First-principles data

We ran r2SCAN+rVV10 on MoCl5 adsorbed on a full inhibitor layer of butanethiol (bound by BuSH + NH2* → C4H9S* + NH3; 3.4 per nm²), less one molecule per cell, on (NH2 + H)/Si(100)-(2×1) (1 NH2 and 1 H per dimer, all NH2 on the same side of the row) (1.18 nm² cell) and found that its smallest separation between an Mo atom of the molecule and an S atom of an inhibitor is 2.64 angstrom and its Mo height of the precursor above the pristine layer's top heavy atom is -1.0 angstrom.